First-principles data

With r²SCAN+rVV10, we obtain for Sb_4 on TiN(111):F, with F in all sites of the next N layer (lowest heaped or upright form) (remark: an idealized termination) a shortest Sb-Sb distance in the cluster of 2.82 angstrom, a nearest-neighbor distance to a surface F atom of 3.63 angstrom, a cluster net charge from Bader analysis of 0.08 e, a total Hirshfeld spin moment of the cluster of 0.0 Bohr magnetons and an energy to detach the cluster from the support with its shape held frozen (positive if bound) of 0.48 eV.